| compound | space group | case | method | result |
|---|---|---|---|---|
| diamond cubic Si | Fd-3m | C_i–Al_Si center, defect charge 0, point group C2v | RPBE at r2SCAN's lattice | average distance between the defect C and its 2 neighbouring Si atoms in a supercell of 64 lattice sites sampled at a single k-point 1.813 Å; d(Al–C) at the defect (64-atom host supercell, 1 k-point) 1.891 Å |
| beta-Si3N4 | P6_3/m | Ge_Si–C_N center, charge state -1, C1 symmetry | RPBE at r2SCAN's lattice | interatomic distance d_C–Si from the defect C, averaged over 2 adjacent Si atoms 1.730 Å |